Calculated properties

Task: estimate the r2SCAN meta-GGA result for ThSc$_{2}$KTe$_{2}$ in P4/mmm.
Answer: density ρ 5.97 g/cm3, ΔE vs. competing phases 51 meV atom⁻¹, E$_{coh}$ 4.18 eV/atom and DOS at E$_{F}$ 0.63 per eV per atom

Q: What does r2SCAN meta-GGA give for BaZnAl4Si2 in R3m?
A: The density ρ is 3.41 g/cm3, the ΔE vs. competing phases is 140 meV atom⁻¹, the E$_{coh}$ is 3.50 eV/atom and the DOS at E$_{F}$ is 0.23 per eV per atom.

Task: estimate the HSE06 hybrid DFT result for AuPt$_{7}$Cu$_{6}$Ca$_{2}$O$_{24}$ in P-1.
Answer: density ρ 9.52 g/cm3 and ΔE vs. competing phases 88 meV atom⁻¹

Q: What does r²SCAN+rVV10 give for Sn$_{3}$Zn$_{2}$Hg$_{2}$GeP$_{8}$ in P-4?
A: The density ρ is 5.46 g/cm3, the ΔE vs. competing phases is 29 meV atom⁻¹ and the E$_{coh}$ is 3.11 eV/atom.

Task: estimate the r²SCAN+rVV10 result for MgSb2 in Immm.
Answer: density ρ 5.73 g/cm3, ΔE vs. competing phases 140 meV atom⁻¹, E$_{coh}$ 2.60 eV/atom and DOS at E$_{F}$ 0.37 per eV per atom

Q: What does r2SCAN meta-GGA give for Ba4Zn4Ge19 in I-43m?
A: The density ρ is 5.92 g/cm3 and the E$_{coh}$ is 3.56 eV/atom.

Task: estimate the r2SCAN meta-GGA result for Ta$_{24}$BeBa$_{5}$O$_{66}$ in P3.
Answer: density ρ 7.92 g/cm3, ΔE vs. competing phases 29 meV atom⁻¹ and E$_{coh}$ 7.24 eV/atom

Task: estimate the r2SCAN meta-GGA result for Ti$_{7}$B$_{12}$Sb$_{2}$ in P-6m2.
Answer: density ρ 5.16 g/cm3, ΔE vs. competing phases 46 meV atom⁻¹, E$_{coh}$ 6.31 eV/atom and DOS at E$_{F}$ 0.22 per eV per atom

Task: estimate the r²SCAN+rVV10 result for Re$_{2}$Mo$_{2}$Ta$_{4}$O$_{23}$ in R32.
Answer: density ρ 6.43 g/cm3, ΔE vs. competing phases 32 meV atom⁻¹ and E$_{coh}$ 6.49 eV/atom

Task: estimate the r²SCAN+rVV10 result for SnCdAg$_{2}$Po$_{4}$ in I-42m.
Answer: density ρ 7.31 g/cm3, ΔE vs. competing phases 78 meV atom⁻¹, E$_{coh}$ 2.65 eV/atom and DOS at E$_{F}$ 0.04 per eV per atom

Q: What does r2SCAN meta-GGA give for Ni$_{16}$Lu$_{3}$Ca$_{3}$Ge$_{7}$ in R3m?
A: The density ρ is 8.43 g/cm3, the ΔE vs. competing phases is 51 meV atom⁻¹, the E$_{coh}$ is 4.62 eV/atom and the DOS at E$_{F}$ is 0.65 per eV per atom.

Q: What does r2SCAN meta-GGA give for WHf$_{3}$N$_{6}$ in Ia-3?
A: The density ρ is 10.94 g/cm3, the ΔE vs. competing phases is 36 meV atom⁻¹ and the E$_{coh}$ is 7.02 eV/atom.